Computed values

At the r2SCAN meta-GGA level, monoclinic VWCN (No. 6) shows an average volume per atom of 9.5 Å³ per atom. According to DFT (PBEsol), monoclinic dipotassium cyanamide (No. 12) has an average volume per atom of 17.6 Å³ per atom. According to PET-OMAD-S (machine-learned potential), SrCd2SnSi (I4mm) (remark: without LO-TO splitting) has a maximum zone-center phonon frequency (no LO-TO splitting) of 307 cm⁻¹. At the PET-MAD-S 1.6 (machine-learned potential) level, monoclinic Mg2BeHg3Se3Te3 (No. 8) shows a formation energy from the elements of -0.61 eV/atom. According to rev-vdW-DF2, VHg2 (I4/mmm) has a DOS within ~0.4 eV of EF of 0.772 states/eV per atom and a largest atomic spin magnetic moment of 0.266 μ_B. At the r2SCAN meta-GGA level, tetragonal zirconium germanide (Zr2Ge) (No. 140) (remark: doubtful: two programs disagree under PBEsol) shows an intrinsic resistivity at 300 K of 21.3 μΩ cm. At the PET-OMAD-S (machine-learned potential) level, monoclinic Zr-Co-Ni compound Zr2CoNi (No. 11) (P = 8 GPa) (remark: without LO-TO splitting) shows a maximum zone-center phonon frequency (no LO-TO splitting) of 248 cm⁻¹. According to DFT (PBEsol), hexagonal copper aluminum selenide (No. 194) (remark: doubtful) has an average electronic part of the relative permittivity of 7.913 and a long-wavelength refractive index n∞ averaged over polarisation directions of 2.813. In experiments on CuAlSe2 (I-42d), the electronic permittivity is 6.3 (298 K, from refractive index squared). In experiments on CuAlSe2 (chalcopyrite, I-42d), the refractive index is 2.6.